Simulation summary

[r2SCAN meta-GGA] B2 PdCu, (001)-plane biaxial strain: +2% (remark: doubtful): density of states within about 0.2 eV of the Fermi energy = 0.588 states/eV per atom
[rev-vdW-DF2] ReWS2Te2 (space group P-6m2), 1 GPa: density of states within about 0.2 eV of the Fermi energy = 0.340 states/eV per atom
[rSCAN] PbSnSi2Ge4 (space group Fmm2), (001)-plane biaxial strain: -4.5%: density of states within about 0.2 eV of the Fermi energy = 0.048 states/eV per atom
[DFT (PBE)] Ni2LaGe2 (space group I4/mmm): density of states within about 0.2 eV of the Fermi energy = 0.802 states/eV per atom, directionally averaged bare plasma frequency = 4.449 eV, bare in-plane plasma frequency ωp,ab = 4.053 eV, ħω_p,c = 5.151 eV, direction-averaged ρλ = 11.76 10⁻¹⁶ Ω m², resistivity–mean free path product in the basal plane = 13.15 10⁻¹⁶ Ω m²
[DFT (PBE)] ordered FeS0.5Se0.5 (space group P21/m), uniaxial strain ∥ [100]: -2% (remark: doubtful): density of states within about 0.2 eV of the Fermi energy = 0.415 states/eV per atom
[r2SCAN meta-GGA] ZnSiN2 (space group P-6m2): density of states within about 0.2 eV of the Fermi energy = 0.256 states/eV per atom, Fermi velocity averaged over the Fermi surface = 5.174 10⁵ m/s
[DFT (PBEsol)] SiSb (space group P6/mmm): density of states within about 0.2 eV of the Fermi energy = 0.485 states/eV per atom, Fermi velocity averaged over the Fermi surface = 13.47 10⁵ m/s
[revPBE] CrAuSr2O4 (space group P4/mmm) (remark: not the ground state; doubtful): density of states within about 0.2 eV of the Fermi energy = 0.143 states/eV per atom, spin polarisation of the electronic states near the Fermi level = 63.92 %
[DFT (PBEsol)] SnRuBa2O6 (space group P4/mmm): density of states within about 0.2 eV of the Fermi energy = 0.430 states/eV per atom
[DFT (PBE)] NbWS2Se2, sheet, -0.8% biaxial strain in its plane: density of states within about 0.2 eV of the Fermi energy = 0.540 states/eV per atom, energy relative to the unstrained structure = 2.160 meV per atom, mean in-plane stress (σxx + σyy)/2 (negative in compression) = -1.156 N/m
[DFT (PBE)] WTi4C5 (space group R-3m), (0001)-plane biaxial strain: +0.8%: density of states within about 0.2 eV of the Fermi energy = 0.259 states/eV per atom, energy relative to the unstrained structure = 2.281 meV per atom, ⟨σ∥⟩ (tension positive) = 4.501 GPa
[DFT-LDA] NiTi2 (space group Fm-3m), on the lattice of NiCu2: density of states within about 0.2 eV of the Fermi energy = 1.494 states/eV per atom, Fermi velocity averaged over the Fermi surface = 2.614 10⁵ m/s, maximum site-projected spin moment = 0.000 μB
[DFT-LDA] Pt3Au (space group Pm-3m): density of states within about 0.2 eV of the Fermi energy = 0.986 states/eV per atom, Fermi velocity averaged over the Fermi surface = 4.228 10⁵ m/s
[DFT-LDA] ordered Sn0.5Si0.5Ge2Pb (space group Amm2), (010)-plane biaxial strain: -0.75% (remark: doubtful: the average over energy may be far from the value at the Fermi level itself, and can even change the other way): density of states within about 0.2 eV of the Fermi energy = 0.059 states/eV per atom
[PW91] PtFe6Mn (space group Cmmm), 4.5 GPa: density of states within about 0.2 eV of the Fermi energy = 0.912 states/eV per atom, spin polarisation of the electronic states near the Fermi level = 17.16 %, maximum site-projected spin moment = 2.566 μB
[DFT (PBEsol)] L11 CuNi (remark: doubtful): density of states within about 0.2 eV of the Fermi energy = 0.853 states/eV per atom, spin polarisation of the electronic states near the Fermi level = -14.00 %, maximum site-projected spin moment = 0.116 μB